bare Ru(0001) slab, reaction Ru(EtCp)2 → C14H17Ru* + H* (by C-H scission; Ru(EtCp)2 = bis(ethylcyclopentadienyl)ruthenium) at a full inhibitor layer of 2,2,6,6-tetramethyl-3,5-heptanedione (enol) (bound by Hthd → C11H19O2* + ½ H2; 1.9 per nm²), simulation cell cross-section 1.57 nm² / r2SCAN+rVV10 (remark: an unconfirmed saddle) / net Bader charge of the reacting C atom at the TS: -0.17 e / net Bader charge of the reacting H atom at the TS: -0.09 e
H2O/2OH defect from one additional water molecule in a-InGaZnO4 (3 K/ps quench), at a site beside a void where it rests at charge 0 as two hydroxyls, with O bonded to Zn at 2.17 Å, In at 2.21 Å, Ga at 2.31 Å, and O bonded to Ga at 1.99 Å, In at 2.15 Å, Fermi level at the conduction band minimum, against water vapour / r²SCAN (remark: a learned potential made the glass; not checked against measurements, and a related check on crystals missed; without dispersion; one site in one model) / defect formation energy E^f[X^q] for q = 0: -1.15 eV
MFM capacitor at 0 V (ferroelectric: tetragonal P4mm PbTiO3 (001), both electrodes: Pt (001)), 17 cation planes thick, ending in TiO2, fcc Pt strained to fit the film, abrupt single-domain model, with Sn in place of all the outermost cations at its top interface, polarized toward the top interface, planes counted from the interface that the polarization points away from / r2SCAN+rVV10 (remark: not checked against measurements) / layer-resolved out-of-plane cation–anion polar shift (cation layer 7): 0.40 Å / layer-resolved out-of-plane cation–anion polar shift (cation layer 8): 0.58 Å / layer-resolved out-of-plane cation–anion polar shift (cation layer 9): 0.40 Å / layer-resolved out-of-plane cation–anion polar shift (cation layer 10): 0.59 Å / layer-resolved out-of-plane cation–anion polar shift (cation layer 11): 0.40 Å / layer-resolved out-of-plane cation–anion polar shift (cation layer 12): 0.58 Å
stepped H-covered Si(001)-(2×1) with SB steps of the rebonded type, reaction H* + H* → H2(g) (recombinative desorption) at two neighbouring rebonded atoms at a step's foot (Si-H and Ge-H), periodic surface cell, 4.73 nm² / HSE06-D3(BJ)//r2SCAN+rVV10 (remark: not checked against measurements) / energy of reaction to the separated products: 2.04 eV / reaction energy with products still adsorbed: 1.97 eV / ΔE_des of the gaseous product: 0.07 eV
an adlayer of atomic P on Si-terminated IrSi(011) (axes b < a < c), 1.57 nm² cell / r2SCAN+rVV10//rev-vdW-DF2 (remark: not checked against measurements; the surface itself rearranges) / mean energy of formation per adsorbate from PH3(g) and H2(g) at 16.5 per nm²: -0.49 eV
amorphous In-Ga-Zn oxide (In:Ga:Zn = 4:2:3), O atom (bonded to 1 In, 1 Ga and 1 Zn; 2.63 Å from the defect) at an O vacancy holding one H (charge +1; as H on metal; the missing O was bonded to 3 In; nearest metals In at 2.0 Å, In at 2.2 Å, In at 2.2 Å, Ga at 3.0 Å and Zn at 3.1 Å) / HSE06 on r2SCAN geometries (remark: such values missed their lab check; a learned potential made the glass; the sign means little, as η is near 1) / nuclear quadrupole coupling constant C_Q of ¹⁷O: -5.63 MHz
bare NiSi(010), in the setting Pnma, whose b is the shortest axis, Si atom (in SiH3; bonded to 3 H, and to 2 Ni and Si of the surface) of reacted SiH3Cl (split into SiH3 (on Ni and Si) and Cl (on Si)), coverage 0.89 per nm² / r2SCAN on r2SCAN+rVV10 geometries (remark: the thin slab distorts; the surface is metastable, as it has a lower form; other products may be lower) / initial-state Bader charge of Si (no core hole): 1.63 e / final-state Bader charge of Si, including the core-hole charge: 0.40 e / number of electrons gained by the adsorbate on core-hole formation from Bader analysis, which overestimates the charge transfer: 1.21
CaCdGe [P-62m], DFT-r2SCAN optimised crystal structure / r2SCAN + Boltzmann transport with a constant mean free path (remark: not checked against measurements; its Fermi surface is small, so slight doping could change this greatly) / relative resistivity change in a transverse magnetic field (orbital effect, averaged over three axes, B times mean free path of 100 T nm): 4.1 % / relative resistivity change in a transverse magnetic field (orbital effect, averaged over three axes, B times mean free path of 1000 T nm): 230 % / longitudinal Lorentz-force magnetoresistance Δρ/ρ0 (three-axis mean, B × mean free path = 100 T nm): 1.1 % / longitudinal Lorentz-force magnetoresistance Δρ/ρ0 (three-axis mean, B × mean free path = 1000 T nm): 16 %
ZrCl4/MgO(100), clean surface, intact molecule, surface coverage 0.71 nm^-2 / r2SCAN+rVV10 (remark: not checked against measurements; a bond of the surface opens) / E_ads (negative for stable adsorption): -2.42 eV
antipolar orthorhombic (Pbca) ZrO2 with Gd on 6.25% of the cation sites and compensating vacancies on 1.56% of the O sites, clamped to the polar phase's (111) plane at -3% biaxial strain, in its own lowest orientation, one quasi-random Zr30Gd2O63 cell / r2SCAN+rVV10 / average volume per cation: 33.14 Å3 / average in-plane stress (positive = tensile, negative = compressive): -11.2 GPa
the reaction SiH3CH3* → CH3* + SiH3* on Mo(110) / optB88-vdW//rev-vdW-DF2 (remark: not checked against measurements) / ΔE_rxn (species adsorbed separately): -0.48 eV
oxygen–vanadium neutral-atom pair in isolation, pair energy minus the sum of the isolated-atom energies, lowest state found / scalar-relativistic Hartree-Fock (remark: not checked against measurements) / interaction energy at a separation of 0.4 Å: 806.6 eV / interaction energy at a separation of 0.45 Å: 591.5 eV / interaction energy at a separation of 0.5 Å: 431.5 eV / interaction energy at a separation of 0.6 Å: 227.8 eV / interaction energy at a separation of 0.7 Å: 121.5 eV / interaction energy at a separation of 0.8 Å: 66.92 eV
Si dangling bond with one Ge, one O and one Si neighbour near the interface of HfO2/SiO2 on (001)-oriented Si0.75Ge0.25 strained to Si, 0.6 Å into the Si0.75Ge0.25 from interface 1, the upper (001) face of Si0.75Ge0.25 against SiO2, total charge +1, reaction: Si-H → bare Si + H in a nearby bond / r2SCAN + transition-state theory with a kT/h prefactor (remark: one path at one site in one model; the same calculation in HSE06 missed its lab check) / log10(k_rev/s⁻¹) with zero-point energy correction at 125 °C: 4.1 / log10(k_rev/s⁻¹) with zero-point energy correction at 400 °C: 7.9
a-HfO2 functionalized with OH at 6.7 groups/nm², surface O atom (bonded to 2 H and Hf; donating an H bond to Br, donating an H bond to O; 0.1 Å below the adsorbate-free surface's top heavy atom) beside reacted HBr (split into Br (with no bond to the surface) and H (on O)), coverage 0.84 × 10¹⁴ cm⁻² / PBEsol ΔSCF on r2SCAN+rVV10 geometries (remark: its lab check passed, but had no case like this; one small patch, and a learned potential made the glass; other products may be lower) / O 1s XPS binding energy referred to the vacuum level of the surface before adsorption and calibrated to a single measured peak: 537.40 eV / ΔBE(O 1s) vs. the substrate peak: 2.89 eV
Mg interstitial defect in hydrogenated amorphous silicon nitride with excess Si (SiN:H, 13 at.% H), averaged over cells with only the lowest-energy site of each counted / r2SCAN+rVV10 on r2SCAN geometries (remark: not checked against measurements; the glass is a bond-switching model) / transition level ε(0/2+) measured from the VBM: 0.80 eV
Gd-substituted GaN in the layered hexagonal phase, kept flat, with Gd at 16.7% cation-site occupancy, in-plane lattice fixed to that of wurtzite (0001) at +1% biaxial strain, one Ga40Gd8N48 special quasirandom structure / HSE06 on r2SCAN+rVV10 geometries (remark: this method missed its lab check; 4f levels left out) / calculated band gap (counting any defect levels): 2.66 eV